DFT results

r²SCAN+rVV10 predicts that Hf6CoBi2 (space group No. 189) has an elongation of the equilibrium shape of 1.14, a flatness of the equilibrium shape of 1, a share of the equilibrium shape on its main form of face of 35 %, a mean surface energy of the equilibrium shape of 1.72 J/m², a formation energy of a 5 nm particle of -0.011 eV per atom and a sphericity of the equilibrium shape of 0.96.

r2SCAN gives AlGeTe (space group No. 166) an electronic permittivity by r2SCAN of 8.60.

r²SCANh gives Ti8O13 (space group No. 148) a net moment of 0.00 μB per atom.

r2SCAN predicts that the (40-1) surface of Mn3Pd7 (space group No. 12) has a work function of 4.41 eV.

HSE06 gives RbGdHgS3 (space group No. 63) a computed band gap of 2.92 eV.

r²SCAN+U predicts that CaMo2O4 (space group Fd-3m) has a net moment of 0.00 μB per atom.

r2SCAN predicts that Zr2Fe3Ge (space group No. 194) has a shear modulus of 91 GPa and a Young's modulus of 222 GPa.

r2SCAN gives Bi8In4Nb3ReO28 (space group P1) (remark: the magnetic order is undecided) a largest atomic moment of 0.78 μB, a magnetisation of 0.04 T and a lead of parallel spins over the best other order of 0.0 meV per magnetic atom.